DFT results

free-standing Hf0.5Zr0.5O2 slab (parent phase: polar orthorhombic Pca21, orientation: (011), cation layers: 8), polar axis c, Hf and Zr in alternate planes, with 1 × (O added as a peroxide) on each face per 37 Å² cell, faces named by its polarization as cut / HSE06 on r2SCAN+rVV10 geometries (remark: not checked against measurements) / ΔE_bulk of the parent phase relative to the m-phase (P21/c) 66.5 meV per cation